First-principles data

Within r2SCAN, KIrSe2 [P-3m1] is found to have a compression modulus of 65 GPa.